DFT results

crystal, symmetry, case, method, result
rhombohedral Zr₃B₄C(10-14) surface, R-3m, -, DFT (r2SCAN), work function 3.22 eV
orthorhombic LaYMgTeSe₃, Pnma, Li-on-Mg substitution, "the study of a defect (r²SCAN, along one configuration coordinate)", "width of the defect's emission band at half its height, at 300 K 0.40 eV; defect's Huang-Rhys factor 27.6"
orthorhombic Be₂P₂O₇(010) surface, Pnma, -, DFT (r2SCAN), surface energy 0.36 J/m2
tetragonal Nb₃Ir₅, I4/mmm, -, DFT (r2SCAN), volume 15.3 Å³/atom
orthorhombic BaNb₂MoO₆, Cmcm, -, DFT (r2SCAN), formation energy -2.76 eV/atom
tetragonal Ba₈SnO₆(101) surface, I4/mmm, -, DFT (r2SCAN), surface energy 0.44 J/m2
monoclinic Cr₃Nb₉S₁₆, P2₁, -, DFT (r2SCAN), shear modulus 61 GPa; Young's modulus 151 GPa
Ti2TaCN2, I4/mmm, -, DFT (r2SCAN), formation energy -1.48 eV/atom
NaAgScInO4, P21/m, -, DFT (r2SCAN), shear modulus 41 GPa; Young's modulus 110 GPa
monoclinic Li₃HgZn₂In₃S₉, Cm, -, DFT (r2SCAN), calculated band gap 2.13 eV
monoclinic PtTi₅O₁₂, P2/c, -, r²SCAN+U, formation energy -2.85 eV/atom
luzonite-type In₃GaAs₄, P-43m, -, r²SCAN+rVV10, bulk modulus 63 GPa